Simulation summary

H-transfer step from adsorbed CH₃CH(CH₃)N to the Cu(111) surface, CH₃CH(CH₃)N* → CH₃C(CH₃)N* + H* | RPBE//rev-vdW-DF2 | activation barrier from the adsorbed reactant: 1.14 eV
TiSi in Pnma, (100) surface, outer planes as cut: Ti/Si/Si/Ti at depths of 0.0/0.9/1.4/2.3 Å, axes: 6.5 × 3.6 × 5.0 Å | r2SCAN+rVV10//rev-vdW-DF2 (remark: not checked against measurements) | work function: 3.00 eV
Mn_W with an adjacent S vacancy in freestanding single-layer 2H-WS₂ | r2SCAN+rVV10 (remark: not checked against measurements) | formation energy when neutral (from α-Mn, bcc W and α-S): 3.97 eV
WC in P-6m2, brittle cleavage parallel to the (0001) crystallographic plane, WC-type, cleaved between atomic layers 1.42 Å apart to give C- and W-terminated surfaces | DFT (r2SCAN) (remark: not checked against measurements) | relaxed work of separation (both faces together, in the 1×1 cell): 9.97 J/m² | rigid work of separation (both faces together, unrelaxed): 12.40 J/m² | peak traction (in rigid separation): 98.8 GPa | opening at the peak traction: 0.55 Å | rigid work of separation per broken bond: 1.89 eV
elementary step MoF₅* + * → MoF₄* + F* on Mo₅Si₃(110) with Si termination | r2SCAN+rVV10//rev-vdW-DF2 (remark: the same calculation in rev-vdW-DF2 missed its lab check; it probably has a faster way to split) | activation barrier from the adsorbed reactant: 0.06 eV | energy of the transition state relative to the gas-phase reactant: -2.80 eV
one chlorine atom introduced into the amorphous Ta₂N structure, ensemble average over cells, no zero-point contribution | DFT (r2SCAN) (remark: not checked against measurements; a saddle's energy may be too low, if the glass itself settled; an unconverged hop may be higher; a cell of the glass isn't fully settled; for H in metallic glasses such barriers are mostly above the measured ones; a learned potential made the glass) | activation energy of permeation (per atom, from Cl2 gas): 2.79 eV
InGaZnO₄ quenched into the amorphous state at 270 K ps⁻¹, Zn atom (bonded to 3 O and 1 H; to 4 O without the defect; 1.78 Å from the defect) at an O vacancy holding two H (charge 0; as two H on metals; the missing O was bonded to 1 In, 1 Ga and 2 Zn; nearest metals Ga at 1.8 Å, Zn at 2.0 Å, In at 2.2 Å, Zn at 2.3 Å and In at 3.6 Å) | DFT (r2SCAN) (remark: such values missed their lab check; a learned potential made the glass) | quadrupole coupling C_Q of ⁶⁷Zn: 20.1 MHz | field-gradient asymmetry η: 0.55
a-TiSi₂O₆, one H2 molecule, at the bottleneck of one simulation cell, within a ring of 3 Ti, 4 Si and 7 O, centered 2.22 Å from the nearest atom of the unperturbed glass, shortest contact H···O 2.05 Å | PBE0-D3(BJ) on r2SCAN+rVV10 geometries (remark: not checked against measurements; a learned potential made the glass) | barrier to permeation (highest point of the easiest path through the glass, relative to the free gas): 0.30 eV | barrier to diffusion (highest point of the easiest path through the glass, relative to the lowest site): 0.48 eV
monoclinic ZrO₂, zirconium monovacancy, charge -3, spin 1/2, about C1 symmetry, nucleus: Zr with 7 O at 2.06 to 2.28 Å, 4.08 Å from the atom with the most spin | DD-PBE0 on HSE06 geometries (remark: this charge is never the stable one; the isotropic part is numerically unsure by about 3 MHz; the isotropic part lacks core polarization) | isotropic ⁹¹Zr hyperfine coupling a: -10.9 MHz
adsorbed CH₃N(CH₂)NH₂ on Rh(111) | RPBE//rev-vdW-DF2 (remark: the same calculation in rev-vdW-DF2 missed its lab check) | formation energy (against CH4(g), NH3(g) and H2(g)): 3.82 eV
layer of adsorbed CH₃CH(CH₃)O on Si-terminated C49 TiSi₂(021) (lattice parameters a < c < b), slab area 1.36 × 10⁻¹⁴ cm² per cell | rev-vdW-DF2 | work function (0.7 per nm²): 4.38 eV | mean Bader charge per adsorbate (0.7 per nm²): -0.81 e | work function (1.5 per nm²): 3.91 eV | mean Bader charge per adsorbate (1.5 per nm²): -0.82 e | work function (2.2 per nm²): 3.58 eV | mean Bader charge per adsorbate (2.2 per nm²): -0.83 e
amorphous HfO₂ film surface with an areal OH density of 6.7/nm², reaction MoCl5 → MoCl4* + Cl* at a full inhibitor layer of acetic acid (bound by AcOH + OH* → C2H3O2* + H2O; 6.7 per nm²), less one molecule per cell,, 1.19 nm² supercell, gas pressure 10 Pa | transition-state theory on rev-vdW-DF2//r2SCAN+rVV10 (remark: not checked against measurements; a higher saddle may lie on the way; an unconfirmed saddle; one patch of a glass that a learned potential made; other bonds change too; the product can fall back, so it assumes a further step that takes 1 s; with estimated vibrations) | log10 of the net rate per site in s⁻¹, ignoring competing reactions (250 °C): -25.4 | log10 of the net rate per site in s⁻¹, ignoring competing reactions (400 °C): -20.3 | log10 of the net rate per site in s⁻¹, ignoring competing reactions (550 °C): -18.3
short-circuited thin-film capacitor of (001)-oriented P4mm PbTiO₃ contacted by the RuO₂ planes of two SrRuO₃(001) electrodes, 25 cation-containing layers, PbO facing the electrodes, cubic SrRuO₃ perovskite strained into registry with the film, atomically abrupt, monodomain | spin-polarized r2SCAN+rVV10 on geometries relaxed without spin (remark: the same calculation in HSE06 missed its lab check; carriers spilled into the film in r2SCAN+rVV10, so barriers and fields reflect a pinned band edge, not the interface) | electron barrier (interface that the polarization points away from): 1.31 eV | electron barrier (interface that the polarization points toward): -0.09 eV | hole barrier (interface that the polarization points away from): 0.70 eV | hole barrier (interface that the polarization points toward): 2.09 eV
RuAl in Pm-3m, free-standing 0.42 nm thick (110) film, 2 atomic layers | PBEsol + non-self-consistent spin-orbit coupling on rescaled r2SCAN geometries | density of states at the Fermi level: 0.931 states/(eV atom)
monolayer SnSe (SnS type), polar initial guess, then relaxed | DFT (PBEsol) (remark: not checked against measurements; it has no polar well) | lattice constant along the armchair axis: 4.236 Å | lattice constant along the zigzag axis: 4.237 Å | thickness between its outer atomic planes: 2.70 Å | polar displacement of the metals along the armchair axis: 0.007 Å
zinc-blende GaP in F-43m, vacancy of Ga next to a vacancy of P, charge -1, spin 1/2, about Cs symmetry, nucleus: Ga with 3 P at 2.31 to 2.32 Å, 4.21 Å from the atom with the most spin | DD-PBE0 on HSE06 geometries (remark: this charge is never the stable one) | net spin on the atom (in its Voronoi cell): 0.151 electrons